Task: estimate the PBEsol result for H at the Σ13 (320)[001] symmetric tilt grain boundary in fcc Cu (one solute atom per 0.69 nm²) (remark: the same calculation in r2SCAN missed its lab check).
Answer: E$_{seg}$ at the most stable segregation site, relative to an interstitial site in bulk Cu (negative if bound) -0.25 eV